## CsCl-type CoFe, neutral Fe on the Co site (Fe_Co), 32-atom cell
r²SCAN results
density of electronic states g(E) within roughly 0.4 eV on either side of the Fermi level: 0.382 states/eV per atom
spin polarization around the Fermi energy: -28.57 %
total magnetization of the cell: 76.59 μB
largest local spin magnetic moment μ_spin: 3.012 μB

## Zr2TiS2Se4 in P3m1, neutral Zr-on-Se antisite (site 2 of 4), 36-atom cell
r2SCAN+D3(BJ) results
remark: doubtful: a label or description may not fit the structure that was computed
mean outward relaxation of the nearest neighbours around the defect: -0.025 Å
maximum host-atom displacement Δr_max: 0.136 Å

## tetragonal ordered Hf0.5Zr0.5O2 in I41md
GW (G0W0 from HSE06) results
computed widest DOS gap near the Fermi level E_F: 6.401 eV
computed HOMO-LUMO energy gap ΔE_HL: 6.401 eV

## tetragonal CaGe3Rh in I4mm
HSE06 results
density of electronic states g(E) within roughly 0.4 eV on either side of the Fermi level: 0.308 states/eV per atom

## Te2As2S, Nb substituting for Te (site 1 of 2) in a sheet, 1 in 12
PBEsol results
work function φ: 4.8 eV

## tetragonal RuZr5 in P4/mmm
PET-OMAD-S (machine-learned potential) results
c44: 46.16 GPa
Poisson's ratio (Voigt–Reuss–Hill average): 0.339
longitudinal wave velocity of the polycrystalline aggregate: 4.401 km/s
polycrystalline shear wave velocity: 2.175 km/s
Debye temperature from elastic wave velocities: 266.3 K

## monoclinic La2Mg5Y in C2/m, Zr replacing Y (Zr_Y), 1 in 4
SCAN+rVV10 results
density of electronic states g(E) within roughly 0.4 eV on either side of the Fermi level: 0.773 states/eV per atom

## rhombohedral yttrium scandate(10-11) surface in R-3, 4.5 Å film
r2SCAN+D3(BJ)-ATM results
surface formation energy: 1.6 J/m2

## monoclinic Cu2LiS2Se2Ta in P2
SevenNet-0 (machine-learned potential) results
ΔH_f: -0.8 eV/atom

## SrIr2In2 in I4/mmm, (100) surface, 4.5 Å film
r²SCAN results
work function φ: 3.7 eV

## monoclinic AgErO8W2 in C2/m, Mo replacing W (Mo_W) (4-fold site), 1 in 4
r²SCAN results
total magnetization of the cell: 6 μB
largest local spin magnetic moment μ_spin: 2.929 μB

## trigonal AgAl2Au2La(10-10) surface in P-3m1, 11.5 Å film
PBEsol results
work function φ: 4.4 eV

## hexagonal MgPdY(10-10) surface in P-62m, 19.2 Å film
GAM results
remark: doubtful: it includes the strain energy of another functional's geometry
surface formation energy: 1.4 J/m2

## Ta2Mn7FeCd2 in Pm
r²SCAN results
magnetic moment: 1.2 μB per atom

## Pd8Si2S in C2/m
PBEsol results
Debye temperature from elastic wave velocities: 269.2 K

## TiHf2TaSe8 in C2/m, Te substituting for Se (next to 1 Hf and 2 Ta), 1 in 24
HSE06+D3(BJ) results
density of electronic states g(E) within roughly 0.4 eV on either side of the Fermi level: 0.277 states/eV per atom

## monoclinic Ge4Ni2Zr3(010) surface in C2/m, 4.0 Å film
r²SCAN results
density of electronic states g(E) within roughly 0.2 eV on either side of the Fermi level: 0.247 states/eV per atom

## Ca2AuAg in Fm-3m
vdW-DF-cx results
density of electronic states g(E) within roughly 0.4 eV on either side of the Fermi level: 0.629 states/eV per atom

## tetragonal Hg2Rh in P4/mmm, Zn replacing Hg (Zn_Hg), 1 in 16
MACE-MPA-0 (machine-learned potential) results
energy of substitution: -0.3 eV

## Pt5Ag in P4/mmm, neutral Ag vacancy, 24-atom cell
PBEsol results
density of electronic states g(E) within roughly 0.4 eV on either side of the Fermi level: 1.301 states/eV per atom

## orthorhombic Rh3W(001) surface in Pmmn, 4.7 Å film
r2SCAN+D3(BJ)+SOC results
density of electronic states g(E) within roughly 0.2 eV on either side of the Fermi level: 1.374 states/eV per atom

## trigonal F6GeLiRb in P312
HSE06 results
ΔH_f: -2.9 eV/atom

## tetragonal BiKMg in P4/nmm, neutral K vacancy (V_K), 24-atom cell, from the pure elements
MACE-MPA-0 (machine-learned potential) results
energy of formation: 1.3 eV

## triclinic Au6HfMg5 in P-1, neutral Mg vacancy (V_Mg) (site 3 of 3), 24-atom cell
LDA results
density of electronic states g(E) within roughly 0.4 eV on either side of the Fermi level: 0.387 states/eV per atom